DFT results

Q: What does LAK on r²SCAN geometries give for an O atom (bonded to 3 In at 2.07 to 2.18 Å) in amorphous In-Ga mixed oxide with a molar In-to-Ga ratio of 3:1 (defect-free, quenched sample 2) (remark: such values missed their lab check; a learned potential made the glass)?
A: The quadrupole coupling C_Q of ¹⁷O is 2.58 MHz.

Q: What does HSE06 on r²SCAN geometries give for an O atom (bonded to 1 In, 1 Ga and 1 Zn; 2.78 Å from the defect) at an O vacancy (charge 0; the missing O was bonded to 1 Ga and 3 Zn; nearest metals Zn at 1.4 Å, Ga at 1.6 Å, Zn at 2.0 Å, Zn at 2.0 Å and Ga at 3.1 Å) in amorphous 1:3:2 indium-gallium-zinc oxide (remark: such values missed their lab check; a learned potential made the glass)?
A: The quadrupole coupling C_Q of ¹⁷O is 4.45 MHz.

Q: What does r2SCAN give for an O atom (bonded to 1 In and 2 Zn; to 2 In and 2 Zn without the defect; 3.22 Å from the defect) at an O vacancy (charge 0; the missing O was bonded to 3 In and 1 Zn; nearest metals In at 1.5 Å, In at 2.0 Å, Zn at 2.8 Å, In at 2.8 Å and In at 3.3 Å) in amorphous InGaZnO4 of low density (5.24 g/cm³) (remark: such values missed their lab check; a learned potential made the glass)?
A: The quadrupole coupling C_Q of ¹⁷O is 4.60 MHz and the field-gradient asymmetry η is 0.27.

Task: estimate the HSE06 on r²SCAN geometries result for an O atom (bonded to 3 In; to 4 In without the defect; 1.91 Å from the defect) at interstitial H (charge -1; as a hydroxyl; nearest metals In at 2.5 Å, Zn at 2.7 Å, In at 2.7 Å, In at 2.8 Å and Zn at 3.1 Å) in amorphous 3:1:1 indium-gallium-zinc oxide (remark: such values missed their lab check; a learned potential made the glass; it may ionize in a larger cell; metals trap two of the electrons, and in HSE06 such forms are almost never as stable as charge +1).
Answer: quadrupole coupling C_Q of ¹⁷O 4.13 MHz

Task: estimate the HSE06 on r²SCAN geometries result for an O atom (of a hydroxyl; neighbours Zn at 2.05 Å (which has 4 O), In at 2.15 Å (4 O), Zn at 2.24 Å (5 O); H at 0.974 Å; 0.97 Å from the defect) at interstitial H (charge -1; as a hydroxyl; nearest metals Zn at 2.4 Å, Zn at 2.5 Å, In at 2.5 Å, Zn at 2.5 Å and In at 2.9 Å) in amorphous 5:1:6 indium-gallium-zinc oxide (remark: such values missed their lab check; a learned potential made the glass; metals trap two of the electrons, and in HSE06 such forms are almost never as stable as charge +1; includes a lasting rearrangement of the glass; the sign means little, as η is near 1).
Answer: quadrupole coupling C_Q of ¹⁷O 6.10 MHz and field-gradient asymmetry η 0.81

Q: What does r2SCAN give for an O atom (bonded to 2 In and 2 Zn; 3.07 Å from the defect) at an O vacancy holding two H (charge +2; as one H on metal and a hydroxyl; the missing O was bonded to 2 Ga and 1 Zn; nearest metals Ga at 1.8 Å, Zn at 1.9 Å, Ga at 2.0 Å, Ga at 3.2 Å and Ga at 3.4 Å) in amorphous 1:1:4 indium-gallium-zinc oxide (remark: such values missed their lab check; a learned potential made the glass)?
A: The quadrupole coupling C_Q of ¹⁷O is 2.91 MHz and the field-gradient asymmetry η is 0.89.

Task: estimate the r2SCAN result for an O atom (bonded to 3 Ga at 1.88 to 1.92 Å) in amorphous 4:2:3 indium-gallium-zinc oxide (defect-free, quenched sample 4) (remark: such values missed their lab check; a learned potential made the glass).
Answer: quadrupole coupling C_Q of ¹⁷O 5.49 MHz and field-gradient asymmetry η 0.34

Task: estimate the LAK on r²SCAN geometries result for an O atom (bonded to 1 In and 2 Ga at 1.84 to 2.23 Å) in amorphous In-Ga mixed oxide with a molar In-to-Ga ratio of 1:2 (defect-free, quenched sample 2) (remark: such values missed their lab check; a learned potential made the glass).
Answer: quadrupole coupling C_Q of ¹⁷O 4.06 MHz